According to PW91, the neutral Al vacancy (next to 6 Al, 2 Cu and 4 Mo) in tetragonal Mo₂CuAl₅ [P4/mmm] (32 atoms per supercell, pure elements as reference) (remark: doubtful: it includes the strain energy of another functional's geometry) has a defect formation energy of 2.82 eV. At the SevenNet-l3i5 (machine-learned potential) level, a neutral F interstitial in NaLiAl2Se4 [C2221] (32-atom cell, from the pure elements) shows a defect formation energy of -3.55 eV. At the DFT (LDA) level, the neutral Au vacancy in tetragonal Mg₆AuAg [P4/mmm] (32 atoms per supercell, pure elements as reference) (remark: doubtful: it includes the strain energy of another functional's geometry) shows a defect formation energy of 2.14 eV. At the DFT-r2SCAN level, the neutral Cu vacancy in triclinic Cu₂Al₃ [P-1] (35-site supercell, μ_Cu at the Cu-rich limit) (remark: doubtful: it includes the strain energy of another functional's geometry) shows a defect formation energy of 0.86 eV. At the DFT-PBE level, a neutral Ga vacancy in In3GaP4 [P-4m2] (under +1.6% of biaxial strain in the (001) plane (on the ordered crystal's own axes), 32-atom cell, from the pure elements) shows a defect formation energy of 4.05 eV. According to DFT-r2SCAN, the neutral Si vacancy (site 2 of 3) in trigonal SnSi₃C₄ [P3m1] (-1.5% biaxial epitaxial strain on (0001) (ordered-phase indexing), 32-atom simulation cell, elemental phases as reference) has a defect formation energy of 7.44 eV. At the PW91 level, a neutral Hf vacancy in HfSiC2 [R3m] (28-atom cell, from the pure elements) (remark: doubtful: it includes the strain energy of another functional's geometry) shows a defect formation energy of 7.14 eV. At the DFT-PBEsol level, a neutral Cu interstitial in gamma-diindium triselenide (30-site supercell, μ_Se at the Se-rich limit) (remark: doubtful) shows a defect formation energy of 0.50 eV. At the MACE-MPA-0 (machine-learned potential) level, a neutral native C interstitial in rhombohedral ZnCdC₂O₆ [R-3] (40 atoms per supercell, pure elements as reference) shows a defect formation energy of 3.87 eV. At the DFT-r2SCAN level, the neutral Ge vacancy (site 5 of 6) in trigonal SnGe₃ [P3m1] (32-site supercell, μ_Ge at the Ge-rich limit) (remark: doubtful: a label or description may not fit the structure that was computed) shows a defect formation energy of 2.11 eV. According to MACE-MPA-0 (machine-learned potential), a neutral Nb-on-Ta antisite in TiTaNbC3 [P2/m] (24-atom cell, from the pure elements) has a defect formation energy of 0.30 eV. At the DFT-r2SCAN level, the neutral Zr vacancy (next to 2 C and 4 N) in monoclinic Zr₄CN₃ [C2/m] (32 atoms per supercell, pure elements as reference) shows a defect formation energy of 5.75 eV. According to DFT-r2SCAN, the neutral Hf vacancy (site 2 of 3) in orthorhombic Hf₃ZrC₂N₂ [Pmm2] (32 atoms per supercell, pure elements as reference) has a defect formation energy of 4.90 eV. According to DFT-PBE, a neutral In-on-Ga antisite in InGaO3 [R-3] (40-atom cell, from the pure elements) has a defect formation energy of 0.91 eV. According to DFT-PBEsol, neutral antisite Co on the Si sublattice (4-fold site) in rhombohedral CoNiSi₄ [R-3m] (24 atoms per supercell, pure elements as reference) has a defect formation energy of 1.34 eV. At the DFT-PBE level, the neutral S vacancy in trigonal CdZnSSe [P3m1] (36 atoms per supercell, pure elements as reference) shows a defect formation energy of 2.74 eV. At the DFT-r2SCAN level, the neutral B vacancy (site 3 of 3) in hP12-tungsten diboride [P6₃/mmc] (48-site supercell, μ_B at the B-rich limit) shows a defect formation energy of -0.19 eV. At the MACE-MPA-0 (machine-learned potential) level, the neutral Ba vacancy (9-fold site) in tetragonal Ba₃Zr₂O₇ [I4/mmm] (24 atoms per supercell, pure elements as reference) shows a defect formation energy of 7.63 eV. At the MACE-MPA-0 (machine-learned potential) level, a neutral Ge-on-Sn antisite in SnGeO4 [Cmmm] (24-atom cell, from the pure elements) shows a defect formation energy of 0.25 eV. At the rev-vdW-DF2 level, the neutral Te vacancy (next to 3 Nb) in hexagonal MoNbTe₄ [P-6m2] (24 atoms per supercell, pure elements as reference) shows a defect formation energy of 2.12 eV. According to DFT-PBEsol, neutral antisite La on the Ga sublattice in orthorhombic La₂GaAl₂As [Imm2] (30 atoms per supercell, pure elements as reference) has a defect formation energy of 3.23 eV. According to LAK, the neutral Te vacancy (site 7 of 9) in a sheet of Bi₅SbTe₉ (30 atoms per supercell, pure elements as reference) (remark: doubtful: it includes the strain energy of another functional's geometry) has a defect formation energy of 1.17 eV. According to vdW-DF, neutral antisite Mo on the Hf sublattice (6-fold site) in trigonal HfMoN₂ [P3] (36 atoms per supercell, pure elements as reference) (remark: doubtful: it includes the strain energy of another functional's geometry) has a defect formation energy of 3.16 eV. According to DFT-PBE, the neutral Sn vacancy in cubic K₄SnTe₄ [P-43m] (36 atoms per supercell, pure elements as reference) (remark: doubtful: it includes the strain energy of another functional's geometry) has a defect formation energy of 3.08 eV.